DFT results

A neutral calcium-site vacancy in ordered Sr0.5Ca0.5F2 in P4/mmm (48-atom supercell) was studied in PW91, where its net spin magnetic moment per cell equals 1.998 μB and its largest local magnetic moment (spin contribution) equals 0.149 μB. HfVSi4 in Amm2 was studied in MACE-MPA-0 (machine-learned potential), where its volume equals 14.6 Å³ per atom. Within optB88-vdW, As substituting for S (next to 1 Mo and 2 Ta) in TaMoS4 in Pmmn (1 in 16) (remark: doubtful: it includes the strain energy of another functional's geometry) is found to have an energy of substitution of 2.63 eV. Within PBE, a neutral tungsten-on-germanium antisite in Ge2O8SiW in Immm (24-atom supercell) is found to have a mean outward displacement of first-shell atoms from the defect site of 0.052 Å and a max. displacement of host atoms of 0.097 Å. A sheet of NbSn3S8 in P-3m1 (1 layer) was studied in vdW-DF-C09, where its DOS near EF (about ±0.2 eV) equals 0.353 states/eV per atom. Within PET-OMat-S (machine-learned potential), InAl4P3As2 in Cm is found to have a Voigt–Reuss–Hill shear modulus of 40.01 GPa, a VRH Young's modulus of 101.1 GPa, a Poisson's ratio νH in the Hill approximation of 0.263, a hardness (Vickers, empirical estimate) of 6.042 GPa, a polycrystalline longitudinal sound velocity of 6.061 km s⁻¹ and a speed of sound (shear waves, polycrystal) of 3.438 km s⁻¹. Within LDA, ordered Ge2.5Si0.5C in P3m1 is found to have a DOS near EF (about ±0.4 eV) of 0.123 states/eV per atom. Within HSE06, the (110) surface of thortveitite-type Mg2As2O7 in C2/m (10.3 Å film) is found to have an E_vac − E_CBM of 4.00 eV.